DFT results

SiC (P63mc), interstitial Si at the Si core of the basal 90° Shockley partial, 4H polytype, Burgers vector 1/3⟨1-100⟩, line along ⟨11-20⟩, glide plane (0001), core structure: glide set, with the single-period reconstruction, one defect per 12.3 Å of line / DFT-r2SCAN (remark: this method missed its lab check in Si; may include the metastable core's own relaxation) / segregation energy to the dislocation with EF at VBM + 0.51 eV, sign chosen so that positive means attraction: 3.64 eV / segregation energy to the dislocation with EF at VBM + 2.07 eV, sign chosen so that positive means attraction: 5.83 eV